First-principles data

Formula & Space group & Method & Result \\
\hline
tetragonal Pd1 Pt2 Sc1 & No. 123 & WC & calculated energy band gap 0.0 eV \\
orthorhombic Ga2 N4 Pb1 Zn1 & No. 25 & r2SCAN meta-GGA & ΔE$_{f}$ -0.1 eV/atom \\
trigonal Ge1 Te2 & No. 164 & MACE-MPA-0 (machine-learned potential) & atomic volume 28 Å³/atom \\
tetragonal ordered Zn$_{0.8}$Cd$_{0.2}$S & No. 119 & r2SCAN meta-GGA & atomic volume 21 Å³/atom \\